| Crystal | System | Functional | Remark | log10 of the rate constant of the reverse reaction in s⁻¹ at 400 °C |
|---|---|---|---|---|
| clean (110) surface of tungsten | reaction MoCl5 → MoCl4* + Cl* at a full inhibitor layer of tris(dimethylamino)(methyl)silane (bound by SiMe(NMe2)3 → SiC5H15N2* + C2H6N*; 1.3 per nm²), less one molecule per cell,, 1.48 nm² periodic slab, gas held at 10 Pa | transition-state theory on optB88-vdW//r2SCAN+rVV10 | not checked against measurements; other bonds change too; with estimated vibrations | 7.6 |